Calculated properties

Within r2SCAN shifted to the HSE06 gap, gadolinium pyrosilicate (space group P2_1/c) is found to have a refractive index extrapolated to infinite wavelength of 1.80, a high-frequency relative permittivity of 3.22, a refractive index at 589 nm of 1.81, a zero-frequency electronic birefringence Δn(0) of 0.021, a birefringence at 589 nm of 0.021 and an Abbe coefficient of 69.